Calculated properties

With DFT-r2SCAN, we obtain for an O atom (bonded to 2 Ga and 1 Zn at 1.84 to 1.99 Å) in a-InGaZnO4 obtained at a quenching rate of 270 K ps⁻¹ (defect-free, melt-quenched sample 8) (remark: such values missed their lab check; a learned potential made the glass) a quadrupole coupling C_Q of ¹⁷O of 4.35 MHz and a field-gradient asymmetry η of 0.79.